DFT results

[r²SCAN] tetragonal AlAg6Mg2 in P42/mnm, neutral Mg monovacancy: vacancy-induced change in total magnetic moment = 0.00 μ_B
[r2SCANh] orthorhombic Ca2BiO6As in Cmc21, neutral O monovacancy: vacancy-induced change in total magnetic moment = 0.00 μ_B
[r²SCAN] orthorhombic AuLaBaS3 in Pnma, neutral S monovacancy: vacancy-induced change in total magnetic moment = 0.00 μ_B
[r²SCAN] cubic Zr3HfCN3 in Pm-3m, neutral N monovacancy: vacancy-induced change in total magnetic moment = 0.00 μ_B
[r²SCAN] SrCu2O2 in I41/amd, neutral Sr vacancy: vacancy-induced change in total magnetic moment = 1.95 μ_B
[r²SCAN] orthorhombic SnMnSb2O8 in Cmmm, neutral O monovacancy: vacancy-induced change in total magnetic moment = 0.26 μ_B
[r²SCAN] rhombohedral NbCrI6 in R3, neutral Nb monovacancy: vacancy-induced change in total magnetic moment = -5 μ_B
[r2SCAN+rVV10] orthorhombic InNbTe2O8 in Pca21, neutral O monovacancy: vacancy-induced change in total magnetic moment = 0.00 μ_B
[r²SCAN] half-Heusler SnPtZr, neutral Zr monovacancy: vacancy-induced change in total magnetic moment = 1.73 μ_B
[r²SCAN] NbN in Fm-3m, neutral N vacancy: vacancy-induced change in total magnetic moment = 0.00 μ_B
[r²SCAN] orthorhombic ZnGeN2 in Pna21, neutral Zn vacancy: vacancy-induced change in total magnetic moment = 2 μ_B
[r²SCAN] FePd2Cu in P4/mmm, neutral Fe vacancy: vacancy-induced change in total magnetic moment = -2.96 μ_B